DFT results

formula & space group & case & method & remark & result \\
\hline
monoclinic ZrO2 & P21/c & C on O's site next to N on O's site, charge +2, spin 1/2, on the O site with 3 Zr at a mean 2.09 Å and the O site with 3 Zr at a mean 2.09 Å, about C1 symmetry, nucleus: Zr with 5 O at 2.06 to 2.18 Å, 1 N at 2.28 Å and 1 C at 2.29 Å, 2.29 Å from the atom with the most spin & HSE06 & not checked against measurements & C$_Q$(⁹¹Zr) 33.3 MHz; quadrupolar asymmetry parameter η$_Q$ 0.55 \\
ordered Hf$_{0.5}$Zr$_{0.5}$O$_2$ & Pc & $\mathrm{H_{i}}$–$\mathrm{Y_{Zr}}$, polar orthorhombic phase, Hf and Zr in alternate (001) planes, charge -1, spin 1/2, about C1 symmetry, nucleus: Zr with 7 O at 2.05 to 2.25 Å, 3.53 Å from the atom with the most spin & r²SCAN on HSE06 geometries & not checked against measurements; this charge is never the stable one & C$_Q$(⁹¹Zr) -22.5 MHz \\